Calculated properties

trigonal HfZrSnSe₆ (space group P3m1, No. 156); DFT-PBEsol; ΔEf: -0.76 eV/atom
tetragonal Na₂MgBr₂Cl₂ (space group I4/mmm, No. 139); r2SCAN+SOC; ΔEf: -1.91 eV/atom
cubic CaLaAuZn (space group F-43m, No. 216); DFT-r2SCAN; ΔEf: -0.60 eV/atom
V3Mo3Sn2 (space group R-3); DFT-PBEsol; ΔEf: -0.11 eV/atom